Calculated properties

We ran r²SCAN on Zn$_2$Pt$_3$RuMn$_2$ (P4/mmm, no. 123) and found that its largest atomic moment is 4.03 μB, its magnetisation is 0.00 T, its size of the spin polarisation at Fermi level is 0.0 % and its lead of parallel spins over the best other order is -76.5 meV per magnetic atom. When VClF$_2$ (C2/c, no. 15) is calculated with r2SCAN+U, the largest atomic moment is 1.53 μB, the magnetisation is 0.00 T and the lead of parallel spins over the best other order is -9 meV per magnetic atom.